Q: What does the mean of r2SCAN and BEEF-vdW give for O adsorbed on monolayer Pt on Ru(0001) after exposure to 3 L of O2 at 400 K?
A: The ΔE_ads for the last O atoms to adsorb is -0.368 eV and the mean ΔE_ads per adsorbed O atom is -0.309 eV.

Task: estimate the PET-MAD (a learned potential) result for a Σ13(510) grain boundary in Cu.
Answer: GB energy 0.93 J/m^2 and excess volume 0.214 Å

Q: What does PET-MAD (a learned potential) give for a (11-23) grain boundary in Ru with a vacancy at the tight site in a 2-fold supercell?
A: The E_seg per defect is 0.125 eV, the GB energy is 2.32 J/m^2 and the excess volume is 0.489 Å.

Task: estimate the CCSD(T) at the basis limit result for the oxidative addition of the H3Ge–Cl bond to SiCl2.
Answer: binding energy of the pre-reaction complex 21.90 kJ/mol, ΔE‡ for insertion 39.04 kJ/mol and reaction energy ΔE -188.26 kJ/mol

Q: What does the mean of r2SCAN and BEEF-vdW give for O/Ti(0001) after exposure to 1.5 L of O2 at 350 K?
A: The ΔE_ads for the last O atoms to adsorb is -6.08 eV and the mean ΔE_ads per adsorbed O atom is -6.07 eV.

Task: estimate the HSE06 (VASP, on relaxed structures) result for antimony migration along the Ge-O-Sn bridge with germanium and tin each in place of one Si⁴⁺ in model A of amorphous SiO2 (across 18: Si-O-Si angle of 132°).
Answer: energy of formation relative to the atom in the silicon crystal 1.60 eV and energy after the jump minus energy before -1.26 eV

Task: estimate the r2SCAN (VASP, relaxed) result for a substitutional tin impurity at the amorphous-Ti0.50Si0.50-on-Si contact (sample 14, atomic plane 1, Si site 3, first shell of 4 Ti and 2 Si).
Answer: segregation energy with respect to a bulk site -0.317 eV, change in n-type Schottky barrier height -0.0222 eV and volume change on adding the dopant 9.19 Å^3

Q: What does PET-MAD (a learned potential, unrelaxed) give for In for Si in plane 3 (site 4, with 4 Si as neighbours) at a contact of amorphous Ti0.50Si0.50 on Si, sample 19?
A: The segregation energy with respect to a bulk site is -0.464 eV.

Task: estimate the PET-MAD (a learned potential, unrelaxed) result for S for Ge in the film (site 2, with 2 Ni and 3 Ge as neighbours) at a contact of amorphous Ni0.50Ge0.50 on Ge, sample 3.
Answer: segregation energy with respect to a bulk site -1.69 eV

Q: What does MP2 (PySCF, basis: jun-cc-pV(Q+d)Z) give for the pathway for Ga(SH) insertion into the H3Si-GeH3 bond?
A: The ΔE‡ for insertion is 111.92 kJ/mol and the reaction energy ΔE is -66.33 kJ/mol.

Q: What does r2SCAN (VASP, free layers: 2, layers: 4, spin orbit: False) give for oxygen on Hf(0001) at -3% strain?
A: The O adatom adsorption energy (1/4 ML) is -6.41 eV, the differential Ead of O (θ from 1/4 to 1/2 ML) is -6.17 eV, the differential O adsorption energy from 1/2 to 1 ML is -5.35 eV and the out-of-plane O vibration frequency at 1/4 monolayer is 467 cm-1.

Q: What does MP2 (Psi4) give for the oxidative addition of the H3Si–Br bond to Al(CH3)?
A: The binding energy of the pre-reaction complex is 10.67 kJ/mol, the ΔE‡ for insertion is 27.20 kJ/mol and the reaction energy ΔE is -195.23 kJ/mol.

Task: estimate the OrbMol (a learned potential, on PBE0 structures) result for the pathway for AlCl insertion into the H3Si-SnH3 bond.
Answer: ΔE‡ for insertion 97.43 kJ/mol, reaction energy ΔE -12.83 kJ/mol and ΔEST of the inserting species 100.79 kJ/mol

Q: What does PET-MAD (a learned potential) give for O-covered Tl(0001)?
A: The O adatom adsorption energy (1/4 ML) is -2.48 eV, the differential Ead of O (θ from 1/4 to 1/2 ML) is -2.56 eV, the differential O adsorption energy from 1/2 to 1 ML is -1.15 eV and the out-of-plane O vibration frequency at 1/4 monolayer is 172 cm-1.

Task: estimate the hybrid DFT (HSE06) result for the elementary O diffusion step along Si(0)–Si(+2)–O at entry 30 (2.39 Å Si–Si bond, 141° Si–O–Si angle) of the model A Si(001)–SiO2 boundary.
Answer: energy after the jump minus energy before 5.31 eV and migration barrier height ΔEm 5.82 eV

Q: What does r2SCAN (VASP, relaxed) give for the arsenic dopant replacing silicon at site 1 of atomic plane 4 (coordinated by 4 Si) at the interface between silicon and amorphous Zr0.50Si0.50, sample 1?
A: The segregation energy with respect to a bulk site is -0.519 eV, the change in n-type Schottky barrier height is -0.805 eV and the volume change on adding the dopant is 1.81 Å^3.